First-principles data

With r2SCAN+rVV10, we obtain for TcAg6Cl12 in R-3 a rigid-layer exfoliation energy of 23.7 meV/Å^2, a basal spacing of the crystal of 3.91 angstrom and a minimum interatomic separation between neighbouring layers of 3.03 angstrom.